Simulation summary

At the LAK ΔSCF on r²SCAN geometries level, a Zn atom (with a share of the trapped electrons; neighbours O at 1.99, 2.05 and 2.10 Å; nearest metal Zn at 2.61 Å; 1.9 Å from the defect) at an O vacancy holding one H (charge -1; as H on metal; the missing O was bonded to 4 Zn; nearest metals Zn at 1.9 Å, Zn at 2.0 Å, Zn at 2.1 Å, Zn at 2.2 Å and Zn at 3.4 Å) in Ga-Zn-O in the amorphous phase (Ga:Zn at. ratio 1:5) (remark: not checked against measurements; a learned potential made the glass; it may ionize in a larger cell; metals trap two of the electrons, and in HSE06 such forms are almost never as stable as charge +1; without the cell's charged background, about 0.2 eV higher per unit of positive charge) shows a Zn 2p chemical shift in binding energy, referenced to the average of all Zn sites in the defect-free film of -0.42 eV.

At the r²SCAN ΔSCF level, a Zn atom (with a share of the trapped electrons; neighbours O at 1.96, 2.10 and 2.13 Å; nearest metal Ga at 2.59 Å; 1.66 Å from the defect) at an O vacancy (charge 0; the missing O was bonded to 2 Ga and 1 Zn; nearest metals Ga at 1.6 Å, Zn at 1.7 Å, Ga at 2.8 Å, Zn at 3.0 Å and Ga at 3.2 Å) in Ga-Zn-O in the amorphous phase (Ga:Zn at. ratio 1:1) (remark: not checked against measurements; a learned potential made the glass) shows a Zn 2p chemical shift in binding energy, referenced to the average of all Zn sites in the defect-free film of 0.05 eV.